DFT results

Task: estimate the r2SCAN result for B1 Os2 Zn2 in Cmcm (remark: the magnetic order is undecided).
Answer: net magnetic moment 0.00 μB per atom

Task: estimate the r2SCAN result for NaAl(CO3)F2 in Imma.
Answer: net magnetic moment 0.00 μB per atom

Task: estimate the r2SCAN result for V9Te8 in P1.
Answer: net magnetic moment 0.00 μB per atom

Task: estimate the r2SCAN result for Ba4Fe4O11 in P1.
Answer: net magnetic moment 0.00 μB per atom

Task: estimate the r2SCAN result for Ag4 Cd3 Sn1 in Pmma.
Answer: net magnetic moment 0.00 μB per atom

Q: What does r2SCAN give for B1 Sc2 in R3̄m?
A: The net magnetic moment is 0.32 μB per atom.

Task: estimate the r2SCAN result for Al2 Cu1 Rh1 in Fm3̄m.
Answer: net magnetic moment 0.00 μB per atom

Task: estimate the r2SCAN+rVV10 result for B1 Co1 La1 in P4/nmm.
Answer: net magnetic moment 0.13 μB per atom

Task: estimate the r2SCAN result for B1 thorium monoselenide.
Answer: net magnetic moment 0.00 μB per atom

Q: What does r2SCAN+rVV10 give for Pb1 Rh3 S2 Tl1 in R3̄m?
A: The net magnetic moment is 0.00 μB per atom.

Q: What does r2SCAN give for Hf5 In4 Rh2 in Pbam?
A: The net magnetic moment is 0.00 μB per atom.

Task: estimate the r2SCAN result for Al1 Cu5 Pd2 in Pbam.
Answer: net magnetic moment 0.00 μB per atom